Computed values

According to vdW-DF2, Pb₃Zn₅S₆Te₂ (space group P3m1, No. 156) (remark: doubtful: it includes the strain energy of another functional's geometry) has a formation energy per atom of -0.60 eV per atom.
According to PBEsol+DMFT, Sc₂TiO (space group P6₃/mmc, No. 194) has a largest local d moment surviving at long times in the paramagnet of 0.191 μ_B, a largest unscreened (instantaneous) d-shell local moment of 1.681 μ_B and an effective mass enhancement of 1.109.
At the r2SCAN+D3(BJ) level, AuAgBr5 (space group C2/m) shows a distance from gold to the closest atom in its first coordination shell of 2.441 Å and a distance from gold to the furthest atom in its first coordination sphere of 2.450 Å.
At the TASK level, Cd₄MgS₄Te (space group Imm2, No. 44) shows a theoretical direct band gap of 2.195 eV.
At the HSE06 hybrid DFT level, Sr2Al3GaSe8 (space group Pm) shows a cell volume per atom of 27.3 Å^3/atom.
At the r2SCAN meta-GGA level, La₃NbO₇ (space group Pnma, No. 62) (+1.2% isotropic strain within the (100) plane) (remark: doubtful) shows a harmonic average of the effective mass of holes over crystal directions of 3.139 mₑ.
According to HSE06+D3(BJ), MgHg₂ZnO₄ (space group Pmm2, No. 25) (with the lattice vectors of MgCd₂ZnO₄) has a theoretical bandgap energy of 0.00 eV.
At the r2SCAN meta-GGA level, YIrAgAl₅ (space group C2/m, No. 12) shows an a-axis length of 8.470 Å, a unit-cell edge length b of 9.685 Å, a length of lattice vector c of 8.047 Å, a mass density of 5.990 g cm⁻³, an average nearest-neighbor distance ⟨d_NN⟩ of 2.570 Å and a β (conventional cell) of 118.4 °.
According to DFT (PBEsol), scheelite-type BaWO₄ (applied [001]–[110] shear of +2.25%) has a strain energy of 0.701 meV/atom and a shear stress τ of 0.601 GPa.
At the HLE17 level, W₂HfS₅Te (space group Cm, No. 8) (remark: doubtful) shows a harmonic average of the effective mass of holes over crystal directions of 3.394 mₑ.
According to r2SCAN meta-GGA, AgFe2SbTe4 (space group C2) has a mass density of 5.549 g cm⁻³ and an average nearest-neighbor distance ⟨d_NN⟩ of 2.690 Å.
According to PET-OMat-S (machine-learned potential), Ir₃Te₄ (space group R-3m, No. 166) (-0.8% isotropic strain within the (11-20) plane) has a cell volume per atom of 23.7 Å^3/atom.
At the MACE-MPA-0 (machine-learned potential) level, ordered SnS₀.₂Te₀.₈ (space group R-3m, No. 166) shows a lowest zone-center optical phonon frequency (negative if imaginary) of -37.22 cm^-1.
At the SevenNet-0 (machine-learned potential) level, CoNi₇B₄ (space group Amm2, No. 38) shows a formation energy per atom of -0.30 eV per atom.
According to HLE17, ordered Al₀.₅Ga₀.₅S (space group Cm, No. 8) (remark: doubtful) has an electron effective mass of 0.63 mₑ.
According to PET-OMat-S (machine-learned potential), RePd₅ (space group Cmmm, No. 65) (-2.4% isotropic strain within the (001) plane) has a cell volume per atom of 14.8 Å^3/atom.